First-principles data

We ran HSE06 on the monoclinic YHOS(010) surface in P21/m (9.7 Å thick film) and found that its surface energy is 0.73 J/m2. We ran PBEsol+D3(BJ) on the (110) surface of In2PAs in P4/mmm (8.3 Å film) (remark: doubtful: it includes the strain energy of another functional's geometry) and found that its surface energy is 0.89 J/m2. We ran PBEsol+D3(BJ) on the trigonal Cs2CaCdI6(10-10) surface in P-3m1 (21.4 Å thick film) (remark: doubtful: it includes the strain energy of another functional's geometry) and found that its surface energy is 0.16 J/m2. We ran EAM (force field) on the tetragonal Ti4Ag3(110) surface in I4/mmm (4.1 Å thick film) and found that its surface energy is 1.26 J/m2. When the (010) surface of Sc3NiZn2 in Cmmm (6.9 Å film) is calculated with r2SCAN, the surface energy is 1.53 J/m2. When the tetragonal YMnGe(001) surface in P4/nmm (14.3 Å thick film) is calculated with r2SCAN (remark: doubtful), the surface energy is 0.87 J/m2. We ran EAM (force field) on the trigonal CoPt(10-10) surface in P-3m1 (6.9 Å thick film) and found that its surface energy is 2.16 J/m2. When the tetragonal SrRh2Zn2(100) surface in I4/mmm (10.6 Å thick film) is calculated with HSE06 (remark: doubtful: it includes the strain energy of another functional's geometry), the surface energy is 1.14 J/m2. When the tetragonal CaPdBN(100) surface in P4/nmm (5.6 Å thick film) is calculated with SCAN+rVV10 (remark: doubtful: it includes the strain energy of another functional's geometry), the surface energy is 1.59 J/m2. We ran rMS-RPBEl on the cubic YAuCuIn(110) surface in F-43m (7.1 Å thick film) (remark: doubtful: it includes the strain energy of another functional's geometry) and found that its surface energy is 1.04 J/m2. When the (11-20) surface of Co3NiCu3 in R3m (3.7 Å film) is calculated with EAM (force field), the surface energy is 2.04 J/m2. We ran MACE-MPA-0 (machine-learned potential) on the monoclinic HfNb2Mo8(110) surface in C2/m (9.3 Å thick film) and found that its surface energy is 2.96 J/m2. When the rhombohedral Cd2Hg2STe3(11-20) surface in R3m (9.0 Å thick film) is calculated with r2SCAN, the surface energy is 0.16 J/m2. When the (010) surface of Ag2GeS3 in Cc (12.1 Å film) is calculated with PBEsol, the surface energy is 0.36 J/m2. When the (10-10) surface of Y6FeSn2 in P-62m (7.0 Å film) is calculated with vdW-DF2 (remark: doubtful: it includes the strain energy of another functional's geometry), the surface energy is 1.00 J/m2. When the trigonal Co2AuCu3Sn6(11-20) surface in P312 (7.0 Å thick film) is calculated with HSE06 (remark: doubtful: it includes the strain energy of another functional's geometry), the surface energy is 0.97 J/m2. We ran MS1 on the rhombohedral CaZrO3(11-20) surface in R3c (5.6 Å thick film) (remark: doubtful: it includes the strain energy of another functional's geometry) and found that its surface energy is 1.11 J/m2. When the cubic Nb3Rh(110) surface in Fm-3m (9.0 Å thick film) is calculated with optB88-vdW (remark: doubtful: it includes the strain energy of another functional's geometry), the surface energy is 2.42 J/m2. When the monoclinic CuBSSe(010) surface in Cc (10.8 Å thick film) is calculated with PBEsol, the surface energy is 0.41 J/m2. When the (110) surface of HfZrCSi in P4/mmm (10.0 Å film) is calculated with r2SCAN+SOC (remark: doubtful: it includes the strain energy of another functional's geometry), the surface energy is 0.98 J/m2. When the hexagonal Ru3Co(10-10) surface in P63/mmc (9.1 Å thick film) is calculated with PBEsol+SOC, the surface energy is 3.28 J/m2. When the hexagonal LaC8(10-11) surface in P6/mmm (9.5 Å thick film) is calculated with r2SCAN, the surface energy is 1.56 J/m2. We ran r2SCAN on the tetragonal Pt2Ni3Al5(110) surface in P4/mmm (4.2 Å thick film) and found that its surface energy is 1.54 J/m2. When the orthorhombic Al5AsSb4(100) surface in Imm2 (6.4 Å thick film) is calculated with HSE12s+SOC (remark: doubtful: it includes the strain energy of another functional's geometry), the surface energy is 0.70 J/m2.